Calculated properties

Within HSE, interstitial oxygen in low-density amorphous InGaZnO$_4$ (5.53 g/cm³) (site-averaged, Fermi level at the conduction band minimum (n-type limit), ½O$_2$ reference) (remark: a learned potential made the glass; not checked against measurements, and a related check on crystals missed) is found to have an E^f (q = -2) of -1.39 eV.
Within TASK on r²SCAN geometries, Zn$_2$SnO$_4$ (P$_{4122}$) with 3.12% of the Zn atoms replaced by Ce (7.7×10²⁰ cm⁻³) (dopants: neutral and periodic, site neighbors: 4 O, lattice: undoped r2SCAN, SOC: off) (remark: not checked against measurements; the relaxation didn't fully converge) is found to have a Ce contribution to the conduction band minimum of 0.5 % and an exchange splitting of the conduction band minimum (minority minus majority spin) of 0.006 eV.
The etch step (*Ge)2(*GeH)Ge(OH) + HF(g) + HF(g) → (*Ge)(*GeH)GeF(OH) + *GeH + HF(g) (HF breaking the Ge-Ge back bond, with a second HF as the proton's relay) on Ge(100)-(2×1), with one OH and one H on each dimer, and every OH on the same side of the row (at the Ge that starts bonded to O at 1.80, Ge at 2.44, Ge at 2.45 and Ge at 2.52 Å, whose 2.44 Å bond breaks, 1.28 nm² cell) was studied in r²SCAN+rVV10, where its zero-point energy correction to the co-adsorption energy of the two reactant molecules equals 0.18 eV and its ΔE$_{ZPE}$ (separated reactants → separated products) equals 0.02 eV.
Within r²SCAN, an O atom (bonded to 3 Ga; 3.82 Å from the defect) at interstitial H (charge +1; as a hydroxyl; nearest metals Ga at 2.3 Å, Ga at 2.5 Å, Ga at 2.7 Å, In at 2.9 Å and In at 3.1 Å) in In-Ga-O in the amorphous phase (In:Ga at. ratio 1:5) (remark: not checked against measurements; a learned potential made the glass; without the cell's charged background, about 0.2 eV higher per unit of positive charge; with the core hole its sign may differ) is found to have an O 1s binding energy shift without final-state effects, relative to the O average in the defect-free film of 0.08 eV and an O 1s binding energy shift without final-state effects, relative to the same atom in the absence of the defect of 0.63 eV.
Within rev-vdW-DF2, HI* → H* + I* on (CH$_3$)$_3$CN-precovered Mo(110) (2.9 (CH$_3$)$_3$CN/nm²) (surface cell area 1.75 nm²) (remark: the saddle is mainly another motion than the bond's breaking) is found to have an I–H distance in the transition state, breaking bond of 1.77 Å, a ν$_{imag}$ of the transition state (magnitude, slab frozen) of 188 1/cm, a total net Bader charge of the adsorbed species in the TS geometry of -0.17 e and a ZPE(TS) − ZPE(reactant state) of 0.00 eV.
The (Ti$_{\mathrm{Hf}}$–N$_{\mathrm{O}}$) defect complex in hafnon (HfSiO$_4$) (charge 0, spin 1/2, about Cs symmetry, nucleus: O with 1 Si at 1.62 Å and 2 Hf at 2.11 to 2.26 Å, 2.84 Å from the atom with the most spin, mean of 2 alike) was studied in DD-PBE0 on HSE06 geometries (remark: the sign means little, as η is near 1), where its e²qQ/h for ¹⁷O equals -2.78 MHz.
Within r²SCAN, an O atom (bonded to 2 In and 2 Zn; 2.50 Å from the defect) at an O vacancy holding two H (charge +2; as one H on metal and a hydroxyl; the missing O was bonded to 3 In and 1 Zn; nearest metals Zn at 1.7 Å, In at 2.0 Å, In at 2.6 Å, In at 3.0 Å and In at 3.6 Å) in In-Zn-O in the amorphous phase (In:Zn at. ratio 1:3) (remark: not checked against measurements; a learned potential made the glass; without the cell's charged background, about 0.2 eV higher per unit of positive charge; with the core hole its sign may differ) is found to have an O 1s binding energy shift without final-state effects, relative to the O average in the defect-free film of 0.41 eV and an O 1s binding energy shift without final-state effects, relative to the same atom in the absence of the defect of 0.10 eV.
a single Zn adatom at a close-packed step of Nb(110) was studied in r²SCAN+rVV10 (remark: this method missed its lab check on metal adatoms; the program warned about an electronic state; the slab's magnetism may be an artefact), where its adatom binding energy at the foot of the step, relative to the free atom (negative if bound) equals -2.355 eV.
S trapped at a vacancy of Si in Ni3Si (Pm-3m) (S next to 12 Ni) was studied in r²SCAN, where its S Bader charge equals -0.60 e and its V$_{Bader}$(S) equals 13.5 Å^3.
NbAl$_3$ (No. 139) (D0₂₂ structure, at a hydrostatic pressure of 4 GPa) was studied in r²SCAN, where its unit-cell edge length a equals 3.798 Å and its c lattice constant equals 8.488 Å.
Within ωB97M-V/SMD//B3LYP-D4, the aqueous cleavage of the Si-Si bond of Si(SiH3)3-SiH3 (a cluster model of silicon) by water (helped by NH3) (3 further explicit waters, etchant at 1 mol/L, associative path) (remark: this method missed its lab check) is found to have a ΔE$_{el}$(separated reactants → reactant complex) of -26.4 kJ/mol, a ΔE$_{elec}$ of TS1 (Si–O formation, H transfer) vs. separated reactants of 20.9 kJ/mol, an electronic energy of the first intermediate (adduct) relative to the separated reactants of 13.4 kJ/mol, a second-transition-state electronic energy ΔE measured from the isolated reactants (Si–Si bond scission) of 50.4 kJ/mol, a ΔE$_{elec}$ of INT2 (bond broken, new group on the center) vs. separated reactants of 41.1 kJ/mol and a third-step (H transfer) transition-state electronic energy relative to the reactants at infinite separation of 47.3 kJ/mol.
Within GGA-PBEsol, the (V$_{\mathrm{Al}}$–Ge$_{\mathrm{Al}}$) defect complex in cubic AlAs (in the most stable geometry along its diffusion pathway) (remark: not checked against measurements) is found to have a lowest of the three principal elastic dipole components, charge -2, Fermi level pinned to the VBM (positive = lattice dilation) of -8.1 eV, a middle eigenvalue of the elastic dipole tensor, charge state -2, E$_F$ at the valence band maximum (positive for lattice expansion) of -7.5 eV and a largest principal value of the elastic dipole tensor in charge state -2 with the Fermi level at the VBM (positive for lattice expansion) of -7.2 eV.
Within GGA-PBEsol, the band of the bend of OH bonded to two Hf (the highest in wavenumber of 3 such; one mode per cell) at the reacting site after the step O-H* + Si2Cl6 → O-Si(SiCl3)Cl2* + HCl (SiCl3 = trichlorosilyl) on hydroxylated m-HfO$_2$($\bar{1}$11) with 2.3 terminal and 2.3 bridging OH groups per nm² (cell area 1.3 nm²) (remark: not checked against measurements; the product may have lower forms) is found to have an IR band intensity per simulation cell (electric field along the surface normal) of 1.5 km/mol.
Within r²SCAN, Li$_{\mathrm{i}}$ in MgZnO$_2$ (No. 26) (atomically ordered alloy) is found to have a Q$_{Bader}$(Li), q = +1 of 0.88 e.
the Ir(acac)3/Si$_2$H$_6$ thermal ALD process for Ir on Ir(100) (doses: 10 Pa for 2 s then 100 Pa for 10 s, with 5 s purges, acac: acetylacetonate) was studied in a mean-field microkinetic model on optB88-vdW//rev-vdW-DF2 (worse than guessing on published processes) (remark: this model missed its lab check; the model has no sink for the precursor's carbon, so any that stays limits growth; saturation is unsure, as dense layers rebuild the surface; no growth of Ir, with solid SiO2 favoured; that may be false, as this functional puts deposition too far uphill), where its net Ir growth per cycle at 100 °C equals 0.00 atoms/nm².
subsurface O_i beneath Co/Si-terminated CoSi$_2$(110) (1.2 O nm⁻², minimum-energy site for 2.15 Å ≤ depth ≤ 4.3 Å) was studied in RPBE on rescaled rev-vdW-DF2 geometries (remark: the same calculation in rev-vdW-DF2 missed its lab check on pure metals), where its ΔE$_{abs}$ of O vs. gas-phase H$_2$O − H$_2$ (negative = exothermic) equals 1.65 eV and its relative energy (on-surface oxygen taken as zero) equals 2.60 eV.
Interstitial W in alpha-MoO3 (Pnma) was studied in r²SCAN+rVV10 (remark: this charge state isn't settled), where its Q$_{Bader}$(W), q = +6 equals 3.11 e, its Q$_{Bader}$(W), q = +5 equals 3.11 e, its Q$_{Bader}$(W), q = +4 equals 3.10 e, its Q$_{Bader}$(W), q = +3 equals 3.03 e and its Q$_{Bader}$(W), q = 0 equals 2.55 e.
the reaction Ni(iPr-amd)2(g) + Al(CH3CH(CH2)CH3)3(g) → NiAl(s) + HiPr-amd(g) + 2 CH3C(CH2)CH3(g) + CH3CHCH2(g) + 2 CH3CCH(g) + CH3CN(g) + HCN(g) + 9/2 H2(g) (HiPr-amd: N,N'-diisopropylacetamidine, iPr-amd: N,N'-diisopropylacetamidinate) was studied in r²SCAN+rVV10//rev-vdW-DF2 (remark: this method missed its lab check, putting depositions too far uphill), where its reaction energy without zero-point or thermal corrections equals 9.26 eV, its free energy of reaction, ΔG$_r$, at 200 °C and a partial pressure of 1 bar for each gas equals 0.07 eV, its free energy of reaction, ΔG$_r$, at 300 °C and a partial pressure of 1 bar for each gas equals -1.54 eV and its free energy of reaction, ΔG$_r$, at 400 °C and a partial pressure of 1 bar for each gas equals -3.15 eV.
Within ωB97M-V/SMD//B3LYP-D4, the reaction of H$_3$PO$_4$(aq) with the low-k SiOCH model cluster Si(CH$_3$)F$_2$-OSiH$_3$ that cleaves the Si–O bond (1 M etchant, 3 more waters treated explicitly, associative channel) (remark: this method missed its lab check; the change with temperature is unreliable) is found to have a ΔG‡(80 °C, largest rise from reactants or any earlier minimum) of 80.8 kJ/mol, a decadic logarithm of the Eyring–Polanyi rate per bond in s⁻¹ at 80 °C with etchant at 1 mol dm⁻³ of 0.9, a ΔG‡(160 °C, largest rise from reactants or any earlier minimum) of 98.7 kJ/mol and a decadic logarithm of the Eyring–Polanyi rate per bond in s⁻¹ at 160 °C with etchant at 1 mol dm⁻³ of 1.0.
Ni$_{\mathrm{Ge}}$ in rutile GeO$_2$ (charge -2, spin 1, about D2h symmetry, nucleus: O with 3 Ge at 1.86 to 1.90 Å, 4.38 Å from the atom with the most spin, mean of 2 alike) was studied in r²SCAN on HSE06 geometries (remark: in a test radical the isotropic part was over 25% off the all-electron value), where its isotropic ¹⁷O hyperfine constant A$_{iso}$ equals -6.15 MHz and its anisotropic ¹⁷O hyperfine coupling constant b (A∥ = a + 2b) equals -0.40 MHz.
Within harmonic transition-state theory on optB88-vdW//rev-vdW-DF2, the reaction CH3CH(CH3)OH* → CH3C(CH3)OH* + H* on Ru(0001) precovered with 2.9 PF3 per nm² (1.02 nm² cell) (remark: the same calculation in rev-vdW-DF2 missed its lab check on clean surfaces' barriers; may be too fast, as any rise to the separated fragments isn't counted) is found to have a log10 of the forward rate constant in s⁻¹ at 200 °C of 3.8, a log10 of the forward rate constant in s⁻¹ at 300 °C of 5.3 and a log10 of the forward rate constant in s⁻¹ at 400 °C of 6.3.
Within HSE, the N-decorated V_O near the interface between Al$_2$SiO$_5$ and GaN(0001) (0.8 Å inside the a-Al$_2$SiO$_5$ layer, measured from interface 1 with the Ga-face (0001) of GaN) (remark: one site in one model) is found to have a total spin moment in charge state +3 of 2 μ_B, a N–O bond length, the shortest bond of the N atom, in charge state +3 of 1.236 Å, an atomic charge of N in the intrinsic atomic orbital basis, charge state +3 of -0.13 e and a Hirshfeld spin population of the most spin-polarized atom, N, charge state +3 of 0.99 μ_B.
Within LDA on PBEsol geometries, a random distribution of Ta on the Rh sublattice of Rh (No. 225) (defect-to-lattice-site ratio 12.0:100) is found to have a N(E$_F$) of 1.1 states/(eV atom).
cobalt atom replacing aluminum at the Σ3 [1$\bar{1}$0](112) symmetric tilt grain boundary in IrAl of CsCl type (solute coverage of one atom per 0.88 nm²) was studied in r²SCAN (remark: not checked against measurements), where its Rice-Wang change in work of separation per solute atom, solute at its most stable site on either fracture surface (negative if embrittling) equals 0.51 eV, its ΔW$_{sep}$ per unit area with the solute on its preferred fracture surface, at the most stable site equals 0.09 J/m^2 and its free-surface segregation energy ΔE$_{seg}$^FS in IrAl, relative to the solute on a substitutional bulk site, for the most stable site on either fracture surface (negative = segregation favored) equals 0.40 eV.